{"compound": "CaSn5Te6", "space_group": "C2/m", "method": "r2SCAN+rVV10", "stiffness coefficient c44 [GPa]": 46.2, "stiffness coefficient c55 [GPa]": 46.4, "stiffness coefficient c66 [GPa]": 30.9, "stiffness coefficient c15 [GPa]": -21.4, "stiffness coefficient c25 [GPa]": 21.6, "stiffness coefficient c35 [GPa]": 0.0}
{"compound": "Pd-Ag-Al compound Pd9AgAl2", "space_group": "P4/mmm", "method": "r2SCAN", "mean atomic volume [Å3/atom]": 15}
{"compound": "Ga2O(PO4)", "space_group": "P-1", "method": "r2SCAN", "stiffness coefficient c44 [GPa]": 58.3, "stiffness coefficient c55 [GPa]": 87.6, "stiffness coefficient c66 [GPa]": 65.0, "stiffness coefficient c14 [GPa]": 5.1, "stiffness coefficient c15 [GPa]": -9.9, "stiffness coefficient c16 [GPa]": 21.8}
{"compound": "RbYbFeSe3", "space_group": "Cmcm", "method": "r2SCAN+rVV10", "theoretical direct gap Eg^dir [eV]": 0.23, "theoretical fundamental gap including spin–orbit effects [eV]": 0.12}